Computed values

crystal & space group & functional & remark & result \\
\hline
rhombohedral ZnAlAsS & #160 & PBEsol & - & harmonic mean of the directional hole effective masses 0.268 m_0; Hill-averaged shear modulus GH 36.88 GPa; E_VRH 94.58 GPa; elastic constant C11 128.7 GPa; elastic constant C12 46.94 GPa \\
trigonal Sr3SeTe2 & #164 & TASK & - & harmonic mean of the directional hole effective masses 0.471 m_0 \\
trigonal KCdSbBr6 & #149 & r2SCAN & doubtful & harmonic mean of the directional hole effective masses 4.598 m_0 \\
rhombohedral calcium thioaluminate & #166 & r2SCAN+D3(BJ) & - & harmonic mean of the directional hole effective masses 0.841 m_0 \\
monoclinic Tl2SnCd2Te4 & #12 & optB88-vdW & - & harmonic mean of the directional hole effective masses 0.314 m_0 \\
trigonal Ga3Al3Te2SeS3 & #157 & HSE06+D3(BJ) & - & harmonic mean of the directional hole effective masses 0.474 m_0; Hill-averaged shear modulus GH 20.94 GPa; E_VRH 52.59 GPa; largest normal-mode wavenumber at the simulation cell's Brillouin-zone center 427.0 cm^-1; excess enthalpy over a mechanical mixture of P3m1 GaAlTeS and P3m1 GaAlSeS -1.235 meV per atom; Poisson's ratio from the Hill-averaged bulk and shear moduli 0.256 \\
rhombohedral ScBS3 & #167 & LDA & - & harmonic mean of the directional hole effective masses 0.499 m_0 \\
rhombohedral SbLaO3 & #160 & r2SCAN & doubtful & harmonic mean of the directional hole effective masses 2.570 m_0 \\
cubic Cs2BaSrF6 & #225 & r2SCAN & doubtful & harmonic mean of the directional hole effective masses 1.482 m_0 \\
monoclinic Ba3SrAsSbBr2 & #6 & HSE06 & doubtful & harmonic mean of the directional hole effective masses 0.724 m_0 \\
CsRbK2Br4 & P2/m & r2SCAN & - & harmonic mean of the directional hole effective masses 1.651 m_0 \\
monoclinic SrCa3Se8 & #3 & SCAN & doubtful & harmonic mean of the directional hole effective masses 1.002 m_0 \\
tetragonal Sr2In2O5 & #121 & r2SCAN+D4 & - & harmonic mean of the directional hole effective masses 1.927 m_0 \\
orthorhombic In5NP3As & #44 & r2SCAN+D3(BJ) & doubtful: the gap is so narrow that the bands may be inverted & harmonic mean of the directional hole effective masses 0.079 m_0 \\
tetragonal Mg4S2SeTe & #99 & SCAN & - & harmonic mean of the directional hole effective masses 0.444 m_0 \\
orthorhombic InGaTeS2 & #36 & HSE06+D3(BJ) & - & harmonic mean of the directional hole effective masses 0.487 m_0; Hill-averaged shear modulus GH 24.08 GPa; E_VRH 60.61 GPa; largest normal-mode wavenumber at the simulation cell's Brillouin-zone center 394.9 cm^-1; excess enthalpy over a mechanical mixture of Cmc21 InGaTe3 and Cmc21 InGaS3 4.881 meV per atom; Poisson's ratio from the Hill-averaged bulk and shear moduli 0.259 \\
monoclinic Cd4MgHgSe5Te & #8 & r2SCAN+D3(BJ) & - & harmonic mean of the directional hole effective masses 0.264 m_0 \\
CsCaI3 & Cmcm & SG4 & - & harmonic mean of the directional hole effective masses 0.969 m_0 \\
rhombohedral Pb4SnSTe4 & #160 & TASK & - & harmonic mean of the directional hole effective masses 0.146 m_0 \\
orthorhombic Ra2SO & #44 & LDA & - & harmonic mean of the directional hole effective masses 0.983 m_0 \\
rhombohedral Li2YO6I & #148 & mBJ & doubtful & harmonic mean of the directional hole effective masses 3.760 m_0 \\
cubic KAg3TiSe4 & #215 & r2SCAN+D3(BJ)-ATM & - & harmonic mean of the directional hole effective masses 0.644 m_0 \\
tetragonal barium indate & #121 & r2SCAN & - & harmonic mean of the directional hole effective masses 2.031 m_0 \\
rhombohedral In2Ga2AlP5 & #160 & r2SCAN & - & harmonic mean of the directional hole effective masses 0.256 m_0 \\
monoclinic CaAuO2 & #12 & r2SCAN & - & harmonic mean of the directional hole effective masses 0.618 m_0 \\
trigonal NaSnIrH6 & #156 & r2SCAN & - & harmonic mean of the directional hole effective masses 1.072 m_0 \\
rhombohedral BaMg2P2O8 & #148 & r2SCAN & - & harmonic mean of the directional hole effective masses 2.219 m_0 \\
tetragonal scandium arsenate & #88 & PBEsol & doubtful & harmonic mean of the directional hole effective masses 1.572 m_0 \\
Sr2TeH2 & I4/mmm & PBEsol & - & harmonic mean of the directional hole effective masses 0.587 m_0; Hill-averaged shear modulus GH 24.13 GPa; E_VRH 60.10 GPa; elastic constant C11 93.16 GPa; elastic constant C12 14.49 GPa \\
monoclinic SrCaHf3O8 & #8 & PBEsol & doubtful & harmonic mean of the directional hole effective masses 2.435 m_0 \\
rhombohedral ZnHfO3 & #161 & LDA & - & harmonic mean of the directional hole effective masses 2.628 m_0 \\
CsCuSe & Cmcm & MS-PBEl & doubtful & harmonic mean of the directional hole effective masses 1.673 m_0 \\